Nb_Ru in a-Ru50Zr50, mean over sites | DFT (r2SCAN) (remark: this method missed its lab check; a learned potential made the glass; some hops differ from the host atom's; sites were chosen for an easy hop of the host's atom) | vacancy-hop activation energy relative to Ru self-diffusion (migration barrier difference minus binding energy): 0.59 eV
Ge_Ru in a-Ru72B28, mean over sites | DFT (r2SCAN) (remark: this method missed its lab check; a learned potential made the glass; some hops end in hardly any well; some hops don't start from their lowest state; some hops differ from the host atom's; only 2 sites gave a value; sites were chosen for an easy hop of the host's atom) | vacancy-hop activation energy relative to Ru self-diffusion (migration barrier difference minus binding energy): -0.74 eV
In_Ru in a-Ru50Zr50, mean over sites | PBEsol on r2SCAN geometries (remark: the same calculation in r2SCAN missed its lab check; a learned potential made the glass; some hops differ from the host atom's; sites were chosen for an easy hop of the host's atom) | vacancy-hop activation energy relative to Ru self-diffusion (migration barrier difference minus binding energy): -0.21 eV
P on Ru's site in amorphous Ru50Zr50, mean over sites | DFT (r2SCAN) (remark: this method missed its lab check; a learned potential made the glass; sites were chosen for an easy hop of the host's atom) | vacancy-hop activation energy relative to Ru self-diffusion (migration barrier difference minus binding energy): -0.36 eV
Pt_Ru in a-Ru50Zr50, mean over sites | DFT (r2SCAN) (remark: this method missed its lab check; a learned potential made the glass; sites were chosen for an easy hop of the host's atom) | vacancy-hop activation energy relative to Ru self-diffusion (migration barrier difference minus binding energy): -0.05 eV
Y_Ru in a-Ru70Ta30, mean over sites | PBEsol on r2SCAN geometries (remark: the same calculation in r2SCAN missed its lab check; a learned potential made the glass; some hops differ from the host atom's; only 1 site gave a value; sites were chosen for an easy hop of the host's atom) | vacancy-hop activation energy relative to Ru self-diffusion (migration barrier difference minus binding energy): -2.42 eV